SiCO4 (space group P1, no. 1) by WC (remark: doubtful: it includes the strain energy of another functional's geometry) -> ΔE_mix vs. P1 SiO2 and P1 CO2 27.70 meV per atom